Within CCSD(T) with measured sublimation enthalpies and rev-vdW-DF2's formation energy of the solid, the reaction of gaseous Ti(C6H6)2 with 2 SiH2I2(g) to give solid TiSi2, 2 C6H6(g) and 4 HI(g) is found to have a ΔH_298K for the reaction of 0.52 eV.

Within r2SCAN+rVV10//rev-vdW-DF2, the reaction Co(cyclo[C(CHCH3)CHCHCHCH])(EtCp)* → Co(EtCp)* + cyclo[C(CHCH3)CHCHCHCH]* on Si-terminated CoSi2(111) (remark: this method puts whole depositions too far uphill) is found to have a Δ_rE for separately adsorbed species of -1.64 eV.

one excess H2O in molecular or dissociated (2 OH) form in a-InGaZnO (In/Ga/Zn = 3/2/1) (at a site beside a void where it rests at charge 0 as two hydroxyls, with O bonded to Ga at 1.98 Å, In at 2.23 Å, In at 2.44 Å, and O bonded to Ga at 1.97 Å, In at 2.18 Å) was studied in DFT (r2SCAN) (remark: a learned potential made the glass; not checked against measurements, and a related check on crystals missed; one site in one model), where its energy change on splitting the molecule into two hydroxyl groups equals -0.94 eV.

Within r2SCAN+rVV10 on rescaled rev-vdW-DF2 geometries, inward C diffusion at Ir(111) (C areal density 1.7 nm⁻², from the energetically preferred site in the top 2.15 Å to that 2.15–4.3 Å below the surface) is found to have an overall energy barrier without zero-point correction of 3.08 eV.

Within r2SCAN with half a core hole, an O atom (neighbours Zn at 2.06 Å (which has 4 O), In at 2.08 Å (5 O), In at 2.16 Å (6 O), In at 2.41 Å (6 O)) in amorphous InGaZnO4 (defect-free, quenched sample 1, 1 eV broadening, energy scale calibrated to ZnO's measured peak) (remark: such values missed their lab check; a learned potential made the glass) is found to have an O K-edge XANES onset energy at σ = 0.25 Mb of 531.36 eV, an O K-edge XAS intensity-weighted average energy (IWAE, 528–548 eV) of 538.30 eV, a position of the 1st of 2 absorption peaks at the O K edge of 533.5 eV and an O K-edge XAS peak position (peak 2 of 2) of 539.5 eV.

The reaction Cr* + TiCl4(g) → [1 Ti in Cr's place, with 1 Cl adsorbed]* + CrCl3(g) at a top Cr atom (originally bonded to 5 O) on clean Cr2O3(01-12) slab (1.32 nm² supercell) was studied in r2SCAN+rVV10 (remark: not checked against measurements), where its reaction energy of the conversion equals 0.04 eV.

An N atom (bonded to 2 Si at 1.62 Å with an angle of 128°; 3.5 Å from the defect's centre; 3.7 Å into the amorphous Si3N4 from the interface) at an N vacancy (charge -1; 5.8 Å into the amorphous Si3N4 from the interface) in a stack of SiO2/Si3N4 stack was studied in r2SCAN ΔSCF on HSE06 geometries (remark: atoms' shifts narrowly missed their lab check; one small model of the interface), where its core-level shift (CLS) of N 1s from its mean binding energy inside the pristine (defect-free) amorphous Si3N4 equals -2.76 eV.

Within scalar-relativistic r2SCAN, an isolated pair of neutral As and Hf atoms (lowest electronic state found, spin-unrestricted) is found to have a number of spin-up minus spin-down electrons with the atoms 2 Å apart of 1 and a number of spin-up minus spin-down electrons with the atoms 2.2 Å apart of 1.

AlH2(acac) adsorbed on Al/Ni-terminated NiAl(110) (acac: acetylacetonate) was studied in rev-vdW-DF2 (remark: this method missed its lab check on binding energies), where its Gibbs free energy change on adsorption (harmonic) at 200 °C and 10 Pa equals -0.56 eV, its Gibbs free energy change on adsorption (harmonic) at 300 °C and 10 Pa equals -0.28 eV and its Gibbs free energy change on adsorption (harmonic) at 400 °C and 10 Pa equals 0.00 eV.

Within r2SCAN on HSE06 geometries, a substitutional Cu impurity in Si (charge +1, spin 1, about C3v symmetry, nucleus: Cu with 4 Si at 2.35 to 2.42 Å, part of the defect and with the most spin) (remark: transition-metal guests' couplings missed their lab check; the ground state is unsure; much of the isotropic part may be the PAW potential's error; the orbital term is left out, and may be large) is found to have a ⁶³Cu isotropic hyperfine constant of -51.0 MHz.

A substitutional Ti impurity at the Ge site in rhombohedral GeTe was studied in hybrid DFT (HSE06) (remark: this method missed its lab check on levels), where its zero-phonon line (ZPL) for electron capture at q = +1 equals 0.53 eV, its Franck–Condon relaxation energy on electron trapping by the +1 charge state equals 0.15 eV, its average vibrational quantum for electron capture by a centre of charge +1 equals 14 meV, its Huang–Rhys factor (lower bound) for electron capture in the +1 charge state equals 10.9, its classical nonradiative multiphonon (NMP) barrier for electron capture in charge state +1 equals 0.25 eV and its emission peak energy for radiative electron capture in charge state +1 equals 0.38 eV.

Within RPBE//r2SCAN+rVV10, the removal of one surface atom as InF(g) on initially clean InP(110) after adsorption of 8.2 F atoms per nm² (1.47 nm² supercell) (remark: not checked against measurements; a rebuilt layer, which a real surface needn't reach; an upper bound) is found to have a lowest-energy removal cost among the sites examined, any ligands taken off the surface of 2.59 eV.

A surface Ru atom (bonded to 6 Al and 4 Ru, and to 2 O and Ru of the adsorbate; 0.1 Å above the adsorbate-free surface's top heavy atom; one of 2 alike) beside intact adsorbed RuO4 on pristine RuAl (110) facet (areal coverage of 1.00 per square nanometer) was studied in PBEsol ΔSCF on r2SCAN+rVV10 geometries (remark: its lab check passed, but had no case like this; partly dissociated, with a bond stretched by over 18%; its calibration, in a metal, may not carry over; at best metastable, as a reacted form is lower), where its ruthenium 3d5/2 electron binding energy below the Fermi level after calibration against a single experimental peak equals 279.43 eV.

the reaction MoCl4* + SiI3* → MoCl3* + SiClI3* on Si-terminated Mo3Si(110) was studied in optB88-vdW//rev-vdW-DF2 (remark: this method puts whole depositions too far uphill), where its Δ_rE for separately adsorbed species equals -0.17 eV.

gaseous Hf(SiH3)4 (name: tetrakis(silyl)hafnium) was studied in r2SCAN-D4//ωB97X-D3(BJ) (remark: not checked against measurements), where its vertical ionization potential equals 8.53 eV, its adiabatic ionisation energy to the rearranged cation equals 6.73 eV, its vertical electron affinity equals 1.92 eV, its electron affinity (adiabatic) equals 2.23 eV and its vertical photodetachment energy of the anion equals 2.37 eV.

the intermediate in the aqueous cleavage of the In-P bond of In(OH)2(H2O)-PH2 (a cluster model of InP) by OH⁻ (3 further explicit waters, etchant at 1 mol/L, hydrolysis; at this point: with the bond broken and no new group other than water on the metal) was studied in ωB97M-V/SMD//B3LYP-D4, where its WBI of the In–P bond to the leaving group equals 0.08, its IAO net charge q(In) of the central atom equals 1.60 e and its partial charge on the leaving phosphorus from intrinsic atomic orbital analysis equals -0.67 e.

The 11 O atoms (those within 4 Å of the defect) at an O vacancy (charge +2; the missing O was bonded to 2 In, 1 Ga and 1 Zn; nearest metals Ga at 2.1 Å, In at 2.4 Å, In at 2.5 Å, Zn at 2.7 Å and In at 3.0 Å) in amorphous multicomponent oxide with In, Ga and Zn cations in a mole ratio of 4:2:3 was studied in DFT (r2SCAN) (remark: not checked against measurements; a learned potential made the glass; without the cell's charged background, about 0.2 eV higher per unit of positive charge), where its site-averaged initial-state O 1s CLBE shift relative to the same sites without the defect equals 0.37 eV.

Within HSE06 ΔSCF, a Ge atom (bonded to 4 Si at 2.35 to 2.37 Å; 2.8 Å into the Si0.75Ge0.25 from the interface) in a stack of SiO2 on Si0.75Ge0.25(110) biaxially strained to the Si lattice constant (remark: atoms' shifts narrowly missed their lab check; one small model of the interface) is found to have a ΔE_B(Ge 2p) referenced to the average line position inside the Si0.75Ge0.25 of -0.12 eV.

Within r2SCAN on r2SCAN+rVV10 geometries, the reaction Si-O + H2 → Si-H + H-O of one molecule with one Si-O bond in organosilicate glass (SiCOH) with CH2 as a quarter of its bridges (modelled as Si32C16O48H32) (at one 1.63 Å bond picked as typical, with the attacked Si bonded to 4 O, and the leaving O to 2 Si at an angle of 128° to the bond) (remark: the same calculation in r2SCAN+rVV10 missed its lab check on reaction energies; the glass is a bond-switching model) is found to have a reaction energy relative to the gas-phase molecule and the pristine glass (negative = exothermic) of 1.98 eV.

the gas-phase ion-pair process e⁻ + WF2(NH2) → WF2⁺ + NH2⁻ + e⁻ was studied in CCSD(T)//ωB97X-D3(BJ) (remark: not checked against measurements; a ground state's spin is unsure), where its thermodynamic threshold (T = 0 K) equals 11.61 eV.

Within ωB97M-V//ωB97X-D3(BJ), the gas-phase reaction HfCp2Cl2 + Si(NH2)4 → Hf(NHSi(NH2)3)CpCl2 + CpH (second reactant: a molecular model of an amino group; surface modeled: silicon nitride) (remark: not checked against measurements; the new group bends back onto the metal, which a surface may not allow) is found to have a ΔH_r(T = 298 K) of 9.5 kJ/mol, a reaction Gibbs free energy (T = 100 °C, p = 1 bar) of 7.6 kJ/mol, a reaction Gibbs free energy (T = 200 °C, p = 1 bar) of 7.8 kJ/mol, a reaction Gibbs free energy (T = 300 °C, p = 1 bar) of 8.2 kJ/mol and a reaction Gibbs free energy (T = 400 °C, p = 1 bar) of 8.8 kJ/mol.

A free-standing 4.98 nm thick (111) film of Ag [Fm-3m] (21 atomic layers) was studied in RPBE on rescaled r2SCAN geometries (remark: this method missed its lab check on elements' work functions), where its WF equals 4.16 eV.

Within r2SCAN on r2SCAN+rVV10 geometries, a surface Ni atom (bonded to 5 Si, and to Al of the adsorbate; 0.1 Å below the adsorbate-free surface's top heavy atom) beside reacted AlMe3 (split into C2H6Al (on Ni and Si) and CH3 (on Si)) on clean NiSi(010) surface (indexed in Pnma with b as the shortest axis) (areal coverage of 0.89 per square nanometer) (remark: the thin slab distorts; the surface is metastable, as it has a lower form; other products may be lower) is found to have an initial-state Bader charge of Ni (no core hole) of -0.59 e and a Q_Bader of Ni (final state, incl. core-hole charge) of -0.19 e.

Within r2SCAN+rVV10, the etch step (*N)3Si(NH2) + HF(g) + HF(g) → (*N)2SiF(NH2) + *NH + HF(g) (HF breaking the Si-N back bond, with a second HF as the proton's relay) on (10-10) surface of β-Si3N4 terminated by NH2 (4.5 nm⁻²) and NH (4.5 nm⁻²) (cell area 1.32 nm²) (remark: the saddle covers only a later part of the step) is found to have a Si-F distance at the transition state (a bond that the reaction forms) of 2.24 Å, a F-H distance at the transition state (a bond that the reaction forms) of 0.98 Å, a N-H distance at the transition state (a bond that the reaction forms) of 1.03 Å, a F-H distance at the transition state (a bond that the reaction breaks, shorter of two) of 1.45 Å, a F-H distance at the transition state (a bond that the reaction breaks, longer of two) of 2.34 Å and a scissile Si–N bond length in the transition structure of 2.01 angstrom.